Calculated properties

4H-SiC (P63mc), S on C's site next to interstitial H, 4H polytype, charge +1, Cs symmetry, local vibrational mode: the 2nd highest of 3 by DFT-r2SCAN -> KE(defect H)/KE(mode) 0.94, tilt of the defect H atom's oscillation direction away from the c-axis 90 °
c-Si, Be<sub>Si</sub>, charge -1, C3v but nearly Td symmetry, local vibrational mode: the 2nd highest of 2, degenerate by DFT-r2SCAN (remark: less sure, as it changed much in a smaller cell) -> KE(defect Be)/KE(mode) 0.48, mode KE fraction on one Si at 2.22 Å from defect Be (higher of 2 values) 0.06, fraction of the mode's kinetic energy on a Si atom 2.22 Å from the defect's Be atom (smaller fraction of 2 such atoms) 0.05, fraction of the mode's kinetic energy on a Si atom 2.29 Å from the defect's Be atom 0.02, displacement angle θ relative to ⟨110⟩ (defect Be) 1 °
sapphire (Al<sub>2</sub>O<sub>3</sub>), (O<sub>i</sub>–O<sub>i</sub>) defect complex, charge 0, C2 symmetry, local vibrational mode: the 3rd highest of 4 found about its light atoms, mostly of atoms other than the defect's O and O by DFT-r2SCAN (remark: the structure may be metastable in r2SCAN) -> kinetic energy distribution (KED) fraction of the mode for O at 1.37 Å from the defect O (higher-share atom of 2) 0.17, fractional contribution to the mode kinetic energy from the lesser contributor of 2 oxygen atoms 1.37 Å from the defect's oxygen 0.14, fraction of the mode's kinetic energy on a nearby Al atom (larger contribution of 2 such atoms) 0.13, mode kinetic energy fraction on the smaller contributor of 2 nearby Al atoms 0.12, fraction of the mode's kinetic energy on an Al atom 1.75 Å from the defect's O (larger fraction of 2 such atoms) 0.03, mode kinetic energy fraction on Al at 1.75 Å from the defect O atom (lower value of 2 such neighbors) 0.02
monoclinic HfO2 (P21/c), Sn on Hf's site next to interstitial N, charge +3, C1 symmetry, local vibrational mode: the 2nd highest of 2 by DFT-r2SCAN (remark: the structure may be metastable in r2SCAN; may lie within the host's longitudinal optical band) -> KE(defect N)/KE(mode) 0.55, modal KE fraction (O neighbour, 1.39 Å from defect N) 0.20, fraction of the mode's kinetic energy on an O atom 1.43 Å from the defect's N (larger fraction of 2 such atoms) 0.05, mode kinetic energy fraction on O at 1.43 Å from the defect N atom (lower value of 2 such neighbors) 0.04